Ag2SnTeSe2 (Cmc21, No. 36) | r2SCAN+rVV10 | electron density of states mass: 0.053 m_e | effective density of conduction states at 300 K: 3.1e+17 per cm³ | distance to the next conduction band: 0.72 eV | hole mass: 0.77 m_e | hole density of states mass: 1.3 m_e | effective density of valence states at 300 K: 3.9e+19 per cm³
CsTiPS5 (P-1) | r2SCAN+rVV10 | electron density of states mass: 6.2 m_e | effective density of conduction states at 300 K: 3.9e+20 per cm³ | distance to the next conduction band: 0.39 eV | hole mass: 2.9 m_e | hole density of states mass: 3.0 m_e | effective density of valence states at 300 K: 1.3e+20 per cm³
CsK2Mo3F12 (R-3m, No. 166) | r2SCAN+U | electron density of states mass: 1.6 m_e | effective density of conduction states at 300 K: 5.3e+19 per cm³ | distance to the next conduction band of its spin: 0.38 eV | distance to the conduction bottom of the other spin: 0.12 eV | hole mass: 6.0 m_e | hole density of states mass: 6.9 m_e
RbLi2As (Pmmn, No. 59) | r2SCAN+rVV10 | electron density of states mass: 0.26 m_e | effective density of conduction states at 300 K: 3.4e+18 per cm³ | distance to the next conduction band: 0.97 eV | hole mass: 0.58 m_e | hole density of states mass: 1.4 m_e | effective density of valence states at 300 K: 4.1e+19 per cm³